formula & space group & functional & result \\
\hline
TiRuO3 & R3c & HSE06 hybrid DFT & calculated minimum vertical band gap 1.398 eV \\
C2HgN2S2 & C2/m & r2SCAN+D3(BJ) & CBM effective mass 0.92 m0 \\